First-principles data

Formula & Symmetry & Case & Theory & Remark & Result \\
\hline
Mo3Al & Pm-3n & interstitial Al & r2SCAN + defect scattering theory & not checked against measurements; a host atom left its site as it relaxed; another form may be the real one & Δρ$_0$/c in the dilute limit 52.0 μΩ cm per at.% \\
Cl_O in low-density a-InGaZnO$_4$ (5.24 g/cm³) & - & at the oxygen site bound to zinc at 2.02 and 2.04 Å and to indium at 2.22 and 2.23 Å prior to defect formation & HISS & a learned potential made the glass; not checked against measurements; one site in one model & (−1/+1) thermodynamic transition level below the conduction band edge -0.44 eV \\
gas-phase reaction ZnCp2 → ZnCp + Cp & - & - & a collision-limit estimate on PBE0-D3(BJ) & not checked against measurements & upper-bound log10 k(p→∞) at 200 °C, with k in s⁻¹ -8.0; upper-bound log10 k(p→∞) at 300 °C, with k in s⁻¹ -3.3; upper-bound log10 k(p→∞) at 400 °C, with k in s⁻¹ 0.0 \\
rutile-phase TiO$_2$ with 1 substitutional Si on the Ti sublattice per 8-formula-unit supercell & - & single-domain (110) film, 0% epitaxial strain, C2/m phase, parent rutile axes a ≤ b, T = 0 K, fixed strain & r2SCAN+rVV10 with PBEsol's Born charges and ε∞ & this method missed its lab check; for one orientation of the dopants; undoped rutile TiO2 comes out much too soft & cross-plane relative permittivity ε$_r$ from the D–E chord between ±1 MV/cm 80.3; induced OOP polarization at a bias field of 1 MV/cm 7.03 μC/cm2; volumetric energy storage density (ESD) at 1 MV/cm applied across the film thickness 3.54 J/cm³ \\
a-Al$_2$O$_3$ (7.2 OH/nm²) & - & MoOCl4 adsorbed on a full inhibitor layer of butylphosphonic acid (bound by BuPO3H2 + OH* → PC4H10O3* + H2O; 5.4 per nm²), less one molecule per cell,, lateral cell area: 1.11 nm² & transition-state theory on optB88-vdW//r2SCAN+rVV10 & not checked against measurements; one patch of a glass that a learned potential made; the reference layer relaxed to a lower form; the slab has a lower form; with estimated vibrations & E$_a$(molecular desorption, 400 °C) in the Arrhenius rate law 0.96 eV; log10(k$_{des}$/s⁻¹) for molecular desorption at 250 °C 7.3; log10(k$_{des}$/s⁻¹) for molecular desorption at 400 °C 9.4; log10(k$_{des}$/s⁻¹) for molecular desorption at 550 °C 10.7 \\
Rh(acac)3 adsorbed on Rh(111) precovered with 15.9 Si per nm² & - & 1.57 nm² cell, acac: acetylacetonate & rev-vdW-DF2 & - & Bader charge on the adsorbate (net) 0.03 e; change in surface work function after adsorption -0.53 eV; upper end of the adsorbate's harmonic vibrational spectrum 3110 1/cm \\
amorphous TiO2 with 4.1 OH per nm² & - & reaction O-H* + MoCl5 → O-MoCl4* + HCl at a full inhibitor layer of acetylacetone (enol) (bound by Hacac + OH* → C5H7O2* + H2O; 2.0 per nm²), 1.46 nm² cell, gas at 10 Pa & transition-state theory on rev-vdW-DF2//r2SCAN+rVV10 & not checked against measurements; one patch of a glass that a learned potential made; with estimated vibrations & Arrhenius E$_a$ of the reaction from the adsorbed state at 400 °C 0.28 eV; decadic logarithm of the rate coefficient in s⁻¹ for reaction out of the adsorbed state at 400 °C 9.8; log10(k$_{rev}$/s⁻¹) at 400 °C 8.6; decadic logarithm of the reaction probability per incident molecule at 400 °C -2.3 \\
the gas-phase oxidative addition Rh(C2H4)2(acac) + H2 → RhH2(C2H4)2(acac) & - & acac: acetylacetonate & ωB97X-D3(BJ) & - & entropy of reaction at 298 K and 1 bar -110.2 J/(mol K); zero-point energy difference (products minus reactants) 19.8 kJ/mol \\
Heusler InCu$_2$Lu & Fm$\bar{3}$m, cubic & - & TASK & not checked against measurements & product of bulk resistivity and electron mean free path, ρ₀λ, for constant mean free path 13.9 ×10⁻¹⁶ Ω m² \\
Σ3 (110) twist grain boundary in rock-salt ZrN & - & - & r2SCAN meta-GGA & - & largest interstitial void radius, measured to the nearest nucleus 2.54 Å \\
a-SiO$_2$ (4.1 OH/nm²) & - & reaction O-H* + Ru(EtCp)2 → O-Ru(EtCp)* + EtCpH (Ru(EtCp)2 = bis(ethylcyclopentadienyl)ruthenium) at a full inhibitor layer of acetylacetone (enol) (bound by Hacac → C5H7O2* + H*; 0.7 per nm²), lateral cell area: 1.45 nm² & HSE06-D3(BJ)//r2SCAN+rVV10 & not checked against measurements; one patch of a glass that a learned potential made; the slab has a lower form & transition-state energy relative to the separated reactants 1.01 eV; ΔE‡ (from the adsorbed state) 2.16 eV; adsorbed-product state energy with respect to the isolated reactants -0.08 eV; reaction energy to the fully separated products, referenced to the separated reactants 1.89 eV \\
clean (111) facet of bixbyite-structured Y$_2$O$_3$ & - & surface Y atom (bonded to 5 O, and to O of the adsorbate; 1.0 Å below the adsorbate-free surface's top heavy atom; one of 3 alike) beside reacted acetic acid (split into C2H3O2 (on Y) and H (on O)), surface concentration Γ = 0.52 nm⁻² & r2SCAN+rVV10 & other products may be lower & shortest Y–O bond length 2.20 Å; length of the longest yttrium–oxygen bond 2.34 Å; surface–adsorbate Y–O bond length 2.50 Å \\
HCOOH* → CHOH* + O* on Ru(10$\bar{1}$5) & - & - & optB88-vdW//rev-vdW-DF2 & the same calculation in rev-vdW-DF2 missed its lab check & forward activation barrier from the adsorbed reactant 0.74 eV; transition-state energy relative to the gas-phase reactant -0.55 eV \\
gas-phase reaction MoCl5(SMe) → MoCl5 + SMe & - & - & PBE0-D3(BJ) & - & r(Mo-S), leaving ligand, reactant geometry 2.332 Å; summed Wiberg-Mayer bond order to the departing ligand 1.14; k$_{rel}$ (relaxed force constant) of the bond undergoing dissociation 31 N/m; q$_{Bader}$(LG), reactant (LG = leaving group) -0.06 e; electronic bond dissociation energy without fragment relaxation 176 kJ/mol \\
amorphous In-Ga-O with In:Ga = 2:1 & - & O atom (bonded to 2 In and 2 Ga at 1.90 to 2.46 Å), undefected host, quenched structure no. 2 & r2SCAN with semicore states & such values missed their lab check; a learned potential made the glass & oxygen-17 quadrupolar coupling C_Q -3.92 MHz \\
a-HfO$_2$ (6.7 OH/nm²) & - & reaction O-H* + Hf(MeCp)2Me(OMe) → O-Hf(MeCp)2(OMe)* + CH4 (Hf(MeCp)2Me(OMe) = methoxo(methyl)bis(methylcyclopentadienyl)hafnium) at a full inhibitor layer of butanethiol (bound by BuSH + OH* → C4H9S* + H2O; 3.3 per nm²), less one molecule per cell,, 1.19 nm² slab cell, gas phase at 10 Pa & transition-state theory on optB88-vdW//r2SCAN+rVV10 & not checked against measurements; one patch of a glass that a learned potential made; with estimated vibrations & log10(r$_{net}$ / s⁻¹) per site at 150 °C, competing reactions neglected 1.6; log10(r$_{net}$ / s⁻¹) per site at 250 °C, competing reactions neglected 0.3; log10(r$_{net}$ / s⁻¹) per site at 350 °C, competing reactions neglected -0.6 \\
aqueous cleavage of the Ge-S bond of Ge(OH)3-SGeH3 (a cluster model of sulfur-passivated germanium) by HF with H3O⁺ & - & associative route in 1 M pre-associated etchant with 3 extra explicit solvent waters & ωB97M-V/SMD//B3LYP-D4 & this method missed its lab check & complexation free energy at 25 °C (reactant complex minus separated reactants) 19.9 kJ/mol; Gibbs energy change from the separated reactants to the first intermediate (adduct) at 25 °C 45.4 kJ/mol; G(TS2) − G(separated reactants) for H transfer at 25 °C 69.3 kJ/mol; ΔG(separated reactants → adduct Int2) at 25 °C 48.5 kJ/mol; Gibbs free energy of the product complex relative to the separated reactants at 25 °C 36.0 kJ/mol \\
surface-bound Ni(c-CCHCHCHCH) on Ni (111) & - & - & optB88-vdW//rev-vdW-DF2 & the same calculation in rev-vdW-DF2 missed its lab check & formation energy relative to Ni(s), CH$_4$(g) and H$_2$(g) 5.80 eV \\
RhCl(PF3)2 + HCl → RhHCl2(PF3)2 (gas phase, oxidative addition) & - & - & r2SCAN-D4//ωB97X-D3(BJ) & the same calculation in ωB97M-V missed its lab check on activation energies & activation enthalpy ΔH‡ at 298 K for the singlet pathway from isolated reactants -39.1 kJ/mol \\
clean (110) surface of RuAl & - & surface Al atom (bonded to 6 Ru and 3 Al, and to C and Mo of the adsorbate; level with the adsorbate-free surface's top heavy atom; one of 2 alike) beside intact adsorbed Mo(CO)6, surface concentration Γ = 1.00 nm⁻² & PBEsol ΔSCF on r2SCAN+rVV10 geometries & its lab check passed, but had no case like this; at best metastable, as a reacted form is lower & Al 2p3/2 relative binding energy (substrate line set to zero) 0.51 eV \\
clean W(110) surface & - & reaction Hf(NMe2)4 → Hf(NMe2)3* + NMe2* (Hf(NMe2)4 = tetrakis(dimethylamido)hafnium) at a full inhibitor layer of ethanethiol (bound by EtSH → C2H5S* + ½ H2; 6.1 per nm²), 1.48 nm² slab cell, gas phase at 10 Pa & transition-state theory on rev-vdW-DF2//r2SCAN+rVV10 & not checked against measurements; from a constrained structure, not a true saddle; the final products' energy is unknown; the inhibitors move aside, over an unknown barrier; with estimated vibrations & log10(r$_{net}$ / s⁻¹) per site at 150 °C, competing reactions neglected -50.2; log10(r$_{net}$ / s⁻¹) per site at 250 °C, competing reactions neglected -41.9; log10(r$_{net}$ / s⁻¹) per site at 350 °C, competing reactions neglected -36.3 \\
amorphous Ga$_2$O$_3$ & - & O atom (neighbours Ga at 1.83 Å (which has 4 O), Ga at 1.86 Å (4 O), Ga at 1.96 Å (6 O); 3.93 Å from the defect) at an O vacancy holding one H (charge -1; as H on metal; the missing O was bonded to 4 Ga; nearest metals Ga at 1.2 Å, Ga at 1.5 Å, Ga at 3.2 Å, Ga at 3.4 Å and Ga at 3.4 Å) & r2SCAN meta-GGA & such values missed their lab check; a learned potential made the glass; metals trap two of the electrons, and in HSE06 such forms are almost never as stable as charge +1 & oxygen-17 quadrupolar coupling C_Q 3.80 MHz; η$_Q$ 0.59 \\
Ti-substituted Pca2₁ Hf$_{0.5}$Zr$_{0.5}$O$_2$, 6.25% of cation sites & - & epitaxial constraint: polar phase (111), biaxial strain -2%, orientation of lowest energy for this phase, 1 SQS, Hf$_{15}$Zr$_{15}$Ti$_2$O$_{64}$ & HSE06 on r2SCAN+rVV10 geometries & not checked against measurements & film energy relative to the polar orthorhombic phase (Pca2_1) film -0.5 meV per formula unit \\
amorphous oxide with a metal composition of In:Ga:Zn = 2:1:1 & - & O atom (bonded to 1 In and 3 Zn; 3.56 Å from the defect) at interstitial H (charge -1; as a hydroxyl; nearest metals Zn at 2.3 Å, In at 2.6 Å, In at 2.7 Å, In at 3.0 Å and In at 3.0 Å) & r2SCAN meta-GGA & such values missed their lab check; a learned potential made the glass; it may ionize in a larger cell; metals trap two of the electrons, and in HSE06 such forms are almost never as stable as charge +1 & oxygen-17 quadrupolar coupling C_Q 3.42 MHz; η$_Q$ 0.32 \\
gaseous WCl4(OH) & - & name: tetrachloro(hydroxo)tungsten & ωB97M-V without VV10//ωB97X-D3(BJ) & - & molecular dipole moment 1.70 D \\
polar orthorhombic (Pca21) Hf0.5Zr0.5O2 with La on 18.8% of the cation sites and compensating vacancies on 4.69% of the O sites & - & stress-free, one quasi-random Hf13Zr13La6O61 cell, single domain, axis 1 the long one and 3 along the polarization as counted from fluorite & HSE06 hybrid DFT & not checked against measurements; the polar phase is strongly distorted & stiffness tensor element c$_{11}$ 298 GPa; stiffness tensor element c$_{22}$ 330 GPa; stiffness tensor element c$_{33}$ 334 GPa; stiffness tensor element c$_{23}$ 118 GPa; stiffness tensor element c$_{13}$ 100 GPa; stiffness tensor element c$_{12}$ 114 GPa \\
the reaction 10 Al3Ti(s) + Ti(N(CH3)2)3Cp(g) → 3 AlN(s) + 11 TiC(s) + 27 Al(s) + 23/2 H2(g) & - & - & RPBE//rev-vdW-DF2 & this method missed its lab check, putting depositions too far uphill & reaction energy (electronic) -4.53 eV; reaction free energy ΔG(T = 200 °C, p$_i$ = 1 bar for each gas) -13.14 eV; reaction free energy ΔG(T = 300 °C, p$_i$ = 1 bar for each gas) -14.36 eV; reaction free energy ΔG(T = 400 °C, p$_i$ = 1 bar for each gas) -15.60 eV \\
O vacancy near the interface of amorphous Al$_2$O$_3$ on bixbyite In$_2$O$_3$(001) & - & 1.9 Å into the amorphous Al2O3 from interface 1, total charge +2, reaction: H in the O vacancy + H on a nearby anion → the vacancy + H2 & HISS & one path at one site in one model; not checked against measurements & forward energy barrier 1.88 eV; activation energy of the reverse reaction 0.71 eV; reaction energy 1.17 eV \\
4H-SiC & P6$_3$mc, hexagonal & W dopant on a C site, lattice site of multiplicity 2 and Wyckoff letter b, bonded to 4 Si, bond lengths averaging 1.88 Å & DD-RSH-CAM & - & shortest W–Si bond length, q = 0 2.21 Å; Δr(W) from the lattice site, q = 0 1.08 Å; shortest W–Si bond length, q = -1 2.25 Å; Δr(W) from the lattice site, q = -1 1.09 Å \\
the gas-phase dissociation SiCl3(OCH2CF3) → SiCl3 + OCH2CF3 & - & - & PBE0-D3(BJ)//ωB97X-D3(BJ) & not checked against measurements & bond strength (BDE, 0 K) 4.71 eV \\
anatase TiO$_2$ co-doped with 4 Sc and 4 Sb on Ti sites per 8 formula units & - & most stable configuration found, cell and ions fully relaxed, I$\bar{4}$m2 symmetry & DFT-LDA & not checked against measurements & theoretical energy band gap 2.9 eV \\
MgO & Fm$\bar{3}$m, cubic & B dopant on a Mg site, charge 0, spin 1/2, about C3v symmetry, nucleus: B with 3 O at 1.53 Å and 3 Mg at 2.53 Å, part of the defect and with the most spin & r2SCAN on HSE06 geometries & - & e²qQ/h for ¹¹B -1.58 MHz; Voronoi spin population of the atom 0.662 electrons \\